A Zn atom (bonded to 4 O at 2.04 to 2.13 Å; 1.9 Å from the defect's centre; 1.6 Å into the amorphous In3GaZn2O8 from the interface) at an O vacancy (charge 0; 1.6 Å into the amorphous In3GaZn2O8 from the interface) in a stack of amorphous HfO₂ on an amorphous In₃GaZn₂O₈ substrate was studied in hybrid DFT (HSE06) (remark: one small model of the interface), where its Zn IAO charge (ground state) equals 1.44 e.
Within hybrid DFT (HSE06), a Zn atom (bonded to 6 O at 1.93 to 2.29 Å; 0.1 Å into the amorphous Al2O3 from the interface) in a stack of amorphous Al2O3 on amorphous InGaZn4O7 (remark: one small model of the interface) is found to have a Zn IAO charge (ground state) of 1.56 e.
A Zn atom (bonded to 1 H at 1.90 Å and 3 O at 1.91 to 1.99 Å; bonded to the added H; 1.1 Å into the amorphous InGaZnO4 from the interface) at an O vacancy with added H (charge +1; 0.4 Å into the amorphous SiO2 from the interface) in a stack of amorphous SiO₂ on an amorphous InGaZnO₄ substrate was studied in hybrid DFT (HSE06) (remark: one small model of the interface), where its Zn IAO charge (ground state) equals 1.52 e.
Within hybrid DFT (HSE06), a Zn atom (bonded to 5 O at 2.00 to 2.28 Å; 3.8 Å into the amorphous InGaZnO4 from the interface) in a stack of amorphous HfO₂ on an amorphous InGaZnO₄ substrate (remark: one small model of the interface) is found to have a Zn IAO charge (ground state) of 1.51 e.